Simulation summary

gaseous AsMe2(OtBu), name: (tert-butoxy)dimethylarsine by binary-encounter-Bethe (BEB) theory on Hartree-Fock orbitals with an ωB97M-V threshold (remark: not checked against measurements) → incident electron energy at maximum ionization cross section 75 eV
gaseous SiCl2(OMe2), name: dichloro(dimethyl ether)silicon by binary-encounter-Bethe (BEB) theory on G0W0 levels//ωB97X-D3(BJ) (remark: not checked against measurements) → incident electron energy at maximum ionization cross section 69 eV
gaseous AlCl2(NHtBu), name: (tert-butylamido)dichloroaluminium by binary-encounter-Bethe (BEB) theory on G0W0 levels//ωB97X-D3(BJ) (remark: not checked against measurements) → incident electron energy at maximum ionization cross section 71 eV
gaseous SiEtF2, name: ethyldifluorosilicon by binary-encounter-Bethe (BEB) theory on G0W0 levels//ωB97X-D3(BJ) (remark: not checked against measurements) → incident electron energy at maximum ionization cross section 85 eV
gaseous SnMe3(tBu), name: (tert-butyl)trimethyltin by binary-encounter-Bethe (BEB) theory on G0W0 levels//ωB97X-D3(BJ) (remark: not checked against measurements) → incident electron energy at maximum ionization cross section 68 eV
gaseous TeMe(OtBu), name: (tert-butoxo)(methyl)tellurium by binary-encounter-Bethe (BEB) theory on G0W0 levels//ωB97X-D3(BJ) (remark: not checked against measurements) → incident electron energy at maximum ionization cross section 69 eV
gaseous BH(OtBu), name: (tert-butoxo)hydridoboron by binary-encounter-Bethe (BEB) theory on G0W0 levels//ωB97X-D3(BJ) (remark: not checked against measurements) → incident electron energy at maximum ionization cross section 76 eV
gaseous AsHCl2, name: dichloroarsine by binary-encounter-Bethe (BEB) theory on G0W0 levels//ωB97X-D3(BJ) (remark: not checked against measurements) → incident electron energy at maximum ionization cross section 64 eV
gaseous BMe3(AsH3), name: (arsine)trimethylboron by binary-encounter-Bethe (BEB) theory on G0W0 levels//ωB97X-D3(BJ) (remark: not checked against measurements) → incident electron energy at maximum ionization cross section 66 eV
gaseous SiMe2Cl, name: chlorodimethylsilicon by binary-encounter-Bethe (BEB) theory on G0W0 levels//ωB97X-D3(BJ) (remark: not checked against measurements) → incident electron energy at maximum ionization cross section 66 eV
gaseous SiMe2(SH), name: dimethyl(sulfanyl)silicon by binary-encounter-Bethe (BEB) theory on G0W0 levels//ωB97X-D3(BJ) (remark: not checked against measurements) → incident electron energy at maximum ionization cross section 63 eV
gaseous SiH2(iBu), name: dihydrido(isobutyl)silicon by binary-encounter-Bethe (BEB) theory on G0W0 levels//ωB97X-D3(BJ) (remark: not checked against measurements) → incident electron energy at maximum ionization cross section 68 eV
gaseous SiMe3(O2CH), name: (formato)trimethylsilane by binary-encounter-Bethe (BEB) theory on G0W0 levels//ωB97X-D3(BJ) (remark: not checked against measurements) → incident electron energy at maximum ionization cross section 78 eV
gaseous SnH2I, name: dihydridoiodotin by binary-encounter-Bethe (BEB) theory on G0W0 levels//ωB97X-D3(BJ) (remark: not checked against measurements) → incident electron energy at maximum ionization cross section 50 eV
gaseous SiH2FBr, name: bromofluorosilane by binary-encounter-Bethe (BEB) theory on G0W0 levels//ωB97X-D3(BJ) (remark: not checked against measurements) → incident electron energy at maximum ionization cross section 72 eV
gaseous SbH(tBu)2, name: bis(tert-butyl)hydridoantimony by binary-encounter-Bethe (BEB) theory on G0W0 levels//ωB97X-D3(BJ) (remark: not checked against measurements) → incident electron energy at maximum ionization cross section 68 eV
gaseous SiMe3(NiPr2), name: (diisopropylamino)trimethylsilane by binary-encounter-Bethe (BEB) theory on G0W0 levels//ωB97X-D3(BJ) (remark: not checked against measurements) → incident electron energy at maximum ionization cross section 71 eV
gaseous Al(CF3)Cl, name: chloro(trifluoromethyl)aluminium by binary-encounter-Bethe (BEB) theory on G0W0 levels//ωB97X-D3(BJ) (remark: not checked against measurements) → incident electron energy at maximum ionization cross section 86 eV
gaseous SeH(OEt), name: ethoxohydridoselenium by binary-encounter-Bethe (BEB) theory on G0W0 levels//ωB97X-D3(BJ) (remark: not checked against measurements) → incident electron energy at maximum ionization cross section 72 eV
gaseous GaMe(vinyl), name: methyl(vinyl)gallium by binary-encounter-Bethe (BEB) theory on G0W0 levels//ωB97X-D3(BJ) (remark: not checked against measurements) → incident electron energy at maximum ionization cross section 70 eV
gaseous SiMeF3, name: trifluoro(methyl)silane by binary-encounter-Bethe (BEB) theory on G0W0 levels//ωB97X-D3(BJ) (remark: not checked against measurements) → incident electron energy at maximum ionization cross section 102 eV
gaseous Al(MeCp)Me, name: methyl(methylcyclopentadienyl)aluminium by binary-encounter-Bethe (BEB) theory on G0W0 levels//ωB97X-D3(BJ) (remark: not checked against measurements) → incident electron energy at maximum ionization cross section 66 eV
gaseous TeCl2, name: tellurium dichloride by binary-encounter-Bethe (BEB) theory on G0W0 levels//ωB97X-D3(BJ) (remark: not checked against measurements) → incident electron energy at maximum ionization cross section 61 eV
gaseous AsCl2(OiPr), name: dichloro(isopropoxy)arsine by binary-encounter-Bethe (BEB) theory on Hartree-Fock orbitals with an ωB97M-V threshold (remark: not checked against measurements) → incident electron energy at maximum ionization cross section 76 eV